{"compound": "RbRa4B3N6", "space_group": "Im-3m", "method": "HSE06", "calculated min. direct gap [eV]": 3.41}
{"compound": "Nb2VS4", "space_group": "Pmma", "method": "r2SCAN+rVV10", "volume [Å³/atom]": 17.0}
{"compound": "K12Ga5Ge7H41", "space_group": "Pm", "method": "r²SCAN", "magnetic moment [μ_B/atom]": 0.00}
{"compound": "CaMnFeNbN4(201)", "space_group": "P-42_1m", "method": "r²SCAN", "surface energy [J/m2]": 1.65}
{"compound": "NbSiO4", "space_group": "Pnma", "method": "r²SCAN", "E_f [eV per atom]": -2.83}
{"compound": "Ti7Mn8Sn5(116)", "space_group": "I-4m2", "method": "r²SCAN", "surface energy [J/m2]": 1.50}
{"compound": "Ti2MoCr", "space_group": "Cmmm", "method": "r²SCAN", "volume [Å³/atom]": 15.8}
{"compound": "TiMoMnRu3Ga2(010)", "space_group": "Cmme", "method": "GGA-PBEsol", "surface energy [J/m2]": 2.45}
{"compound": "BiSb2S5", "space_group": "C2", "method": "r2SCAN+rVV10", "calculated min. direct gap [eV]": 1.43}
{"compound": "Hg2PoTe", "space_group": "Pbam", "method": "r2SCAN+rVV10", "volume [Å³/atom]": 34.5}
{"compound": "LaNdMn2As2Te2", "space_group": "P3m1", "method": "derived from the RPA on the spins' coupling (on r2SCAN+U's orbitals)", "EFM − E_AFM for the lowest antiparallel configuration (RPA) [meV per magnetic atom]": 190}
{"compound": "Cu3Re4O36H36", "space_group": "P-1", "method": "a learned potential, on a structure that the potential relaxed and DFT didn't", "MLIP-relaxed volume (no DFT relaxation) [Å³/atom]": 10.48, "formation energy from a machine-learning potential on its own relaxed structure without DFT relaxation [eV per atom]": -1.153, "ML-potential decomposition energy (negative if stable, structure relaxed by the potential and not by DFT) [meV atom⁻¹]": 42}
{"compound": "SiSeF8", "space_group": "F-43m", "method": "r2SCAN+rVV10", "E_f [eV per atom]": -2.41}
{"compound": "K4Cr4Te7Se", "space_group": "P3m1", "method": "r2SCAN+rVV10", "D_calc [g/cm³]": 4.88, "E_hull (compound itself excluded from the hull) [meV atom⁻¹]": 12, "E_coh [eV per atom]": 3.27}
{"compound": "MoRe2Os5C2", "space_group": "P-6m2", "system": "compare: mixture", "method": "GGA-PBEsol", "GGA-PBEsol atomic volume [Å³/atom]": 12.41, "energy of formation ΔEf (GGA-PBEsol) [eV per atom]": -0.051}
{"compound": "HfMnNiZn2Ge4", "space_group": "P-4m2", "method": "r²SCAN", "D_calc [g/cm³]": 8.01, "E_hull (compound itself excluded from the hull) [meV atom⁻¹]": 114, "E_coh [eV per atom]": 3.83, "electronic density of states at the Fermi level N(EF) [per eV per atom]": 0.36}